Calculated properties

We ran r²SCAN on Ag3SbTe4 [C2/m] and found that its calculated bandgap energy is 0.00 eV.
When GeInSbSe [P3m1] is calculated with TPSSh, the calculated bandgap energy is 0.65 eV.